Task: estimate the HSE result for BaAg2SiSe4 in I-42m.
Answer: ΔHf -0.94 eV atom⁻¹

Task: estimate the SevenNet-0 (machine-learned potential) result for YIn2Ga2N5 in Immm, No. 71.
Answer: ΔHf -0.25 eV atom⁻¹